First-principles data

Within r2SCAN, Y substituting for Ca in CaTeO4 (Pbcn) (1 in 8) is found to have a cell length a of 5.199 Å, a lattice constant b of 12.69 Å, a cell parameter along the c axis of 5.056 Å, a mean distance between the dopant and its 6 nearest neighbours of 2.315 Å and a lattice volume change on a per-atom basis of 0.366 %. Within r2SCAN+D3(BJ)-ATM, Ge substituting for As (site 3 of 4) in InGa2Al3As6 (R3) (1 in 24) is found to have a calculated largest energy gap near the Fermi level of 1.223 eV and a calculated energy gap between occupied and unoccupied states of 0.000 eV. Within PBEsol, a neutral Co-site vacancy (VCo) (site 2 of 3) in Al7 Co3 Ni4 (Pm, #6) (28-atom cell, μi = μi(pure element)) is found to have a ΔEf of 1.08 eV. Si-site As (AsSi) (site 1 of 5) in C3 Ge8 Si5 (Cm, #8) (1 out of 15) was studied in PET-OMat-S (machine-learned potential), where its ΔE_sub equals 0.39 eV. Within r2SCAN+D3(BJ)-ATM, a neutral Se vacancy (site 1 of 2) in HgZn2SeTe2 (P1) (24-atom cell, from the pure elements) is found to have a ΔEf of 2.08 eV. the (10-10) Ca1 Sb1 surface (P6₃/mmc, #194) (16.4 Å thick film) was studied in revTPSS (remark: doubtful), where its work function equals 2.90 eV. Ti substituting for Fe in FeSO4F (C2/c) (1 in 4) was studied in r2SCAN (remark: not the ground state; doubtful), where its ΔE_sub equals -4.92 eV. Within MACE-MPA-0 (machine-learned potential), Co1 Ni2 Sb1 (P4/mmm, #123) is found to have an E_form of -0.06 eV atom⁻¹. the (11-20) Cr3 N1 surface (P6₃22, #182) (11.5 Å thick film) was studied in mBEEF (remark: doubtful: it includes the strain energy of another functional's geometry), where its surface energy per unit area equals 2.49 J/m2. Within PBEsol, a neutral Ca interstitial in Ca2FeIr4Ge3 (P-4m2) (30-atom cell) (remark: not the ground state) is found to have a largest displacement of a host atom of 2.682 Å. Mn-site Bi (BiMn) in Ge2 Mn1 Te4 (R-3m, #166) (1 out of 4) was studied in optB86b-vdW, where its density of states N(E) averaged over approximately EF ± 0.4 eV equals 0.430 states/eV per atom, its spin polarisation near the Fermi level equals 31.95 %, its net magnetic moment of the simulation cell (spin only) equals 9.641 μ_B and its highest spin magnetic moment among all atomic sites equals 3.483 μ_B. Cs2HgBr (Cmcm) was studied in r2SCAN, where its E_form equals -1.16 eV atom⁻¹. Within PBEsol, Na1 Po1 Se2 (I4₁/amd, #141) is found to have a cell volume per atom of 26.5 Å^3/atom. Within GAM, Ba1 Bi1 Y1 (I4/mmm, #139) is found to have a calculated energy gap of 0.00 eV. The (11-20) surface of CuSe2 (P63/mmc) (9.5 Å film) was studied in HSE06 (remark: doubtful: it includes the strain energy of another functional's geometry), where its surface energy per unit area equals 0.28 J/m2. the (101) MoSi2-type Ti₂Pd surface (14.7 Å thick film) was studied in r2SCAN, where its work function equals 3.23 eV. Within PBEsol, the (110) surface plane of Sb₂OS₂ (antimony oxysulfide) (Cmc2₁, #36) (14.8 Å thick film) is found to have a mean nearest-neighbour (NN) spacing of 2.200 Å, a geometric slab thickness excluding atomic radii of 15.98 Å and a separation of the closest pair of atoms of 1.953 Å. Within HISS, Yb1 Zn11 (I4₁/amd, #141) is found to have a density of states N(E) averaged over approximately EF ± 0.4 eV of 0.161 states/eV per atom. Within r2SCAN, Ge-site Ga (GaGe) in calcium metagermanate perovskite (Pnma, #62) (1 out of 8) is found to have a cell length a of 5.305 Å, a lattice constant b of 7.474 Å, a cell parameter along the c axis of 5.280 Å, a mean distance between the dopant and its 6 nearest neighbours of 1.964 Å and a lattice volume change on a per-atom basis of 1.081 %. Within r2SCAN, a neutral Ga-site vacancy (VGa) (site 2 of 3) in Ga6 In1 P7 (P1, #1) (28-atom cell, μi = μi(pure element)) is found to have a ΔEf of 4.72 eV. Within r2SCAN, Ga5 Ge6 O30 Sc7 (P1, #1) is found to have an E_form of -2.61 eV atom⁻¹. Within HSE06, Ni-site Ag (AgNi) in Hf1 Ni2 Si2 (I4/mmm, #139) (1 out of 10) is found to have a ΔE_sub of 2.25 eV. Ga-site Sn (SnGa) in ordered SrGa₀.₅Al₃.₅ (P-4m2, #115) (1 out of 4) was studied in r2SCAN, where its cell length a equals 4.485 Å, its cell parameter along the c axis equals 11.13 Å, its mean distance between the dopant and its 4 nearest neighbours equals 2.778 Å and its lattice volume change on a per-atom basis equals 1.332 %. Within PBEsol, the (110) Ba1 Bi1 Hg1 Rb1 surface (F-43m, #216) (11.9 Å thick film) is found to have an E_vac − E_CBM of 2.01 eV. A neutral vanadium-site vacancy (v_{V}) in Br6 K2 V1 (Fm-3m, #225) (supercell size: 36 atoms) was studied in r2SCAN, where its average outward relaxation of the first-neighbor shell around the defect equals 0.056 Å and its largest displacement of a host atom equals 0.265 Å. Within SevenNet-l3i5 (machine-learned potential), a neutral Sn-site vacancy (VSn) (site 1 of 2) in Ag15 In1 Sn4 (P4/mmm, #123) (40-atom cell, μi = μi(pure element)) is found to have a ΔEf of 0.70 eV. Within r2SCAN, a neutral Se-on-Sb antisite defect (SeSb) (site 3 of 4) in a sheet of Bi2 Sb4 Se1 Te8 (30-atom cell, μi = μi(pure element)) is found to have a ΔEf of 1.25 eV. Au1 Ba1 Mg1 Zn1 (R3m, #160) was studied in PBEsol, where its E_form equals -0.41 eV atom⁻¹. Within r2SCAN, the (001) surface of BaBiBO4 (C2/m) (12.8 Å film) is found to have a VBM depth below vacuum of 5.63 eV. Ta1 Ti1 W2 (Imm2, #44) was studied in HSE06 (remark: doubtful: it includes the strain energy of another functional's geometry), where its E_form equals -0.04 eV atom⁻¹. Hf1 Pd1 Ti1 (Pnma, #62) was studied in PBEsol, where its E_form equals -0.40 eV atom⁻¹. A neutral Cu vacancy (site 3 of 3) in TaNbCu2Al2 (Amm2) (36-atom cell, from the pure elements) was studied in PBEsol, where its ΔEf equals 1.90 eV.